r2SCAN gives Mo (space group Im-3m, #229) ((110) biaxial tension, equal in-plane strains, zero out-of-plane normal stress) a mean in-plane true stress (at 0.8% biaxial strain) of 3.41 GPa, a mean in-plane true stress (at 2% biaxial strain) of 8.18 GPa, a mean in-plane true stress (at 4% biaxial strain) of 14.6 GPa, a mean in-plane true stress (at 6% biaxial strain) of 19.5 GPa, a mean in-plane true stress (at 8% biaxial strain) of 22.4 GPa and a mean in-plane true stress (at 9.4% biaxial strain) of 23.2 GPa.

r2SCAN gives O2Si (space group P3121, #152) (alpha-quartz lattice, isotropic in-plane tensile strain on (11-20), stress-free in the perpendicular direction) a mean in-plane true stress (at 0.8% biaxial strain) of 0.86 GPa, a mean in-plane true stress (at 2% biaxial strain) of 2.10 GPa, a mean in-plane true stress (at 4% biaxial strain) of 4.22 GPa, a mean in-plane true stress (at 4.5% biaxial strain) of 4.76 GPa, a mean in-plane true stress (at 5% biaxial strain) of 5.32 GPa and a mean in-plane true stress (at 6% biaxial strain) of 7.27 GPa.

RPBE gives Si (space group Fd-3m, #227) ((111) biaxial tension, equal in-plane strains, zero out-of-plane normal stress) a mean in-plane true stress (at 12% biaxial strain) of 14.6 GPa, a mean in-plane true stress (at 14% biaxial strain) of 15.4 GPa, a mean in-plane true stress (at 16% biaxial strain) of 15.9 GPa, a mean in-plane true stress (at 18% biaxial strain) of 16.0 GPa, a mean in-plane true stress (at 20% biaxial strain) of 16.0 GPa and a mean in-plane true stress (at 22% biaxial strain) of 15.8 GPa.

RPBE predicts that GaN (space group P63mc, #186) (wurtzite, equibiaxial tensile strain in the (10-10) plane, out-of-plane stress relaxed) has a mean in-plane true stress (at 12% biaxial strain) of 25.5 GPa.

r2SCAN predicts that InP (space group F-43m) (in biaxial tension in (111), equal strains in the plane, free along its normal) has a mean in-plane true stress (at 24% biaxial strain) of 11.9 GPa and a mean in-plane true stress (at 26% biaxial strain) of 11.6 GPa.

PBEsol predicts that AlNi (space group Pm-3m, #221) ((111) biaxial tension, equal in-plane strains, zero out-of-plane normal stress) (remark: past the first instability in r2SCAN) has a mean in-plane true stress (at 10% biaxial strain) of 24.7 GPa, a mean in-plane true stress (at 12% biaxial strain) of 26.9 GPa, a mean in-plane true stress (at 14% biaxial strain) of 28.4 GPa, a mean in-plane true stress (at 16% biaxial strain) of 29.3 GPa, a mean in-plane true stress (at 18% biaxial strain) of 29.8 GPa and a mean in-plane true stress (at 20% biaxial strain) of 29.7 GPa.

r2SCAN predicts that Ga2O3 (space group C2/m, #12) (β-gallia type, b < c < a setting, β = 104°, biaxially strained with εxx = εyy ≥ 0 and σzz = 0, z normal to (001)) (remark: past the first instability in r2SCAN) has a mean in-plane true stress (at 6% biaxial strain) of 19.3 GPa, a mean in-plane true stress (at 8% biaxial strain) of 24.2 GPa, a mean in-plane true stress (at 10% biaxial strain) of 27.7 GPa, a mean in-plane true stress (at 11% biaxial strain) of 27.4 GPa and a mean in-plane true stress (at 12% biaxial strain) of 24.9 GPa.

PBEsol predicts that GaAs (space group F-43m) (in biaxial tension in (111), equal strains in the plane, free along its normal) has a mean in-plane true stress (at 12% biaxial strain) of 10.9 GPa, a mean in-plane true stress (at 14% biaxial strain) of 11.6 GPa, a mean in-plane true stress (at 16% biaxial strain) of 12.0 GPa, a mean in-plane true stress (at 18% biaxial strain) of 12.3 GPa, a mean in-plane true stress (at 20% biaxial strain) of 12.3 GPa and a mean in-plane true stress (at 22% biaxial strain) of 12.3 GPa.

PBEsol gives N4Si3 (space group P63/m, #176) (structure type: β-Si3N4, biaxial loading, εxx = εyy > 0, σzz = 0, z ⊥ (0001)) a mean in-plane true stress (at 0.8% biaxial strain) of 4.34 GPa, a mean in-plane true stress (at 2% biaxial strain) of 10.6 GPa, a mean in-plane true stress (at 4% biaxial strain) of 20.0 GPa, a mean in-plane true stress (at 6% biaxial strain) of 28.0 GPa, a mean in-plane true stress (at 8% biaxial strain) of 34.6 GPa and a mean in-plane true stress (at 10% biaxial strain) of 39.6 GPa.

r2SCAN predicts that CSi (space group P63mc, #186) (4H, equibiaxial tensile strain in the (10-10) plane, out-of-plane stress relaxed) (remark: past the first instability in r2SCAN) has a mean in-plane true stress (at 16% biaxial strain) of 46.6 GPa, a mean in-plane true stress (at 18% biaxial strain) of 47.1 GPa, a mean in-plane true stress (at 20% biaxial strain) of 47.0 GPa, a mean in-plane true stress (at 22% biaxial strain) of 46.2 GPa and a mean in-plane true stress (at 24% biaxial strain) of 44.7 GPa.

RPBE predicts that Ir (space group Fm-3m, #225) ((100) biaxial tension, equal in-plane strains, zero out-of-plane normal stress) (remark: past the first instability in r2SCAN) has a mean in-plane true stress (at 14% biaxial strain) of 19.9 GPa.

r2SCAN predicts that W (space group Im-3m, #229) ((111) biaxial tension, equal in-plane strains, zero out-of-plane normal stress) (remark: past the first instability in r2SCAN) has a mean in-plane true stress (at 24% biaxial strain) of 50.8 GPa.

RPBE predicts that Al2O3 (space group R-3c, #167) (corundum lattice, balanced biaxial tensile strain parallel to (11-20), unconstrained out of plane) has a mean in-plane true stress (at 0.8% biaxial strain) of 3.61 GPa, a mean in-plane true stress (at 2% biaxial strain) of 8.55 GPa, a mean in-plane true stress (at 4% biaxial strain) of 15.5 GPa, a mean in-plane true stress (at 6% biaxial strain) of 21.0 GPa and a mean in-plane true stress (at 8% biaxial strain) of 24.8 GPa.

RPBE gives Si2Ti (space group Fddd, #70) (C54 structure, axes b < a < c, in biaxial tension in (001), equal strains in the plane, free along its normal) a mean in-plane true stress (at 12% biaxial strain) of 18.0 GPa, a mean in-plane true stress (at 14% biaxial strain) of 18.8 GPa, a mean in-plane true stress (at 16% biaxial strain) of 19.1 GPa, a mean in-plane true stress (at 18% biaxial strain) of 19.2 GPa, a mean in-plane true stress (at 20% biaxial strain) of 19.0 GPa and a mean in-plane true stress (at 22% biaxial strain) of 18.7 GPa.

r2SCAN gives NTa (space group P-6m2, #187) (WC structure, (0001) biaxial tension, equal in-plane strains, zero out-of-plane normal stress) a mean in-plane true stress (at 12% biaxial strain) of 60.2 GPa and a mean in-plane true stress (at 14% biaxial strain) of 64.2 GPa.

r2SCAN gives Ge (space group Fd-3m) (in biaxial tension in (100), equal strains in the plane, free along its normal) a mean in-plane true stress (at 20% biaxial strain) of 10.0 GPa.

r2SCAN predicts that NiSi (space group Pnma, #62) (MnP-type phase, lattice parameters b < a < c, strained equibiaxially in tension parallel to (010), stress-free along the normal) (remark: not well converged with the k-mesh, so an early peak may not be real) has a mean in-plane true stress (at 4% biaxial strain) of 3.22 GPa, a mean in-plane true stress (at 6% biaxial strain) of 5.11 GPa, a mean in-plane true stress (at 8% biaxial strain) of 7.10 GPa, a mean in-plane true stress (at 10% biaxial strain) of 10.5 GPa, a mean in-plane true stress (at 12% biaxial strain) of 14.4 GPa and a mean in-plane true stress (at 14% biaxial strain) of 17.9 GPa.

RPBE gives C (space group Fd-3m, #227) ((111) biaxial tension, equal in-plane strains, zero out-of-plane normal stress) a mean in-plane true stress (at 12% biaxial strain) of 80.5 GPa, a mean in-plane true stress (at 14% biaxial strain) of 85.1 GPa, a mean in-plane true stress (at 16% biaxial strain) of 88.0 GPa, a mean in-plane true stress (at 18% biaxial strain) of 89.5 GPa, a mean in-plane true stress (at 20% biaxial strain) of 89.9 GPa and a mean in-plane true stress (at 22% biaxial strain) of 89.2 GPa.

RPBE gives Cu (space group Fm-3m) (in biaxial tension in (110), equal strains in the plane, free along its normal) a mean in-plane true stress (at 0.8% biaxial strain) of 1.68 GPa, a mean in-plane true stress (at 2% biaxial strain) of 4.11 GPa, a mean in-plane true stress (at 4% biaxial strain) of 7.75 GPa and a mean in-plane true stress (at 6% biaxial strain) of 10.8 GPa.

RPBE gives Ta (space group Im-3m, #229) ((100) biaxial tension, equal in-plane strains, zero out-of-plane normal stress) a mean in-plane true stress (at 0.8% biaxial strain) of 1.63 GPa, a mean in-plane true stress (at 2% biaxial strain) of 3.95 GPa, a mean in-plane true stress (at 3% biaxial strain) of 5.49 GPa, a mean in-plane true stress (at 3.5% biaxial strain) of 5.95 GPa, a mean in-plane true stress (at 4% biaxial strain) of 5.87 GPa and a mean in-plane true stress (at 4.5% biaxial strain) of 5.65 GPa.